Crystal	Space group	Functional	Volume per atom [Å3/atom]
ordered In$_{0.5}$Al$_{0.25}$Ga$_{0.25}$Se	No. 5	r2SCAN+rVV10	26.0
VH (vanadium hydride)	No. 66	LDA	7.6